Simulation summary

According to MACE-MPA-0 (machine-learned potential), NaBa2O6I in Fm-3m has a ΔH$_f$ of -2.0 eV per atom. At the PET-OMAD-S (machine-learned potential) level, HgBeGe$_2$As$_4$ in Ama2 shows a transverse sound velocity v$_t$ of the polycrystalline aggregate of 2.363 km s⁻¹ and a θ$_D$^el of 278.8 K. According to r2SCAN, Al$_4$CoSc$_2$Ge$_2$ in I4/mmm ((100) plane strained biaxially by -2.4%) has a volume per atom of 16 Å^3/atom. According to PBE+U, Sn$_3$Pd$_2$Gd in Pbcm has a volume per atom of 23 Å^3/atom. At the PET-OMat-S (machine-learned potential) level, MnSTe in F-43m (remark: without LO-TO splitting) shows a highest phonon wavenumber at q = 0 (without LO–TO splitting) of 427 1/cm. At the revTPSS level, HfAg$_2$Rb$_2$Se$_4$ in C222 shows a photon energy at which the absorption coefficient reaches 10 μm⁻¹ of 2.923 eV, a reflectivity R(λ = 589 nm) of 20.63 %, a refractive index n (λ = 589 nm) of 2.665, an optical constant k at λ = 589 nm of 0.012, a refractive index n (λ = 193 nm) of 2.053 and an optical constant k at λ = 193 nm of 1.338. According to r2SCAN, trilithium nitride in P6/mmm ((0001) plane strained biaxially by -2%) has a perpendicular strain ε$_⊥$ along the (0001) normal of 0.177 %. According to r2SCAN, Ir$_2$Fe in Fmmm has an electronic density of states near the Fermi level (within about 0.4 eV) of 0.856 states/eV per atom and a maximum atom-resolved spin moment of 3.010 Bohr magnetons.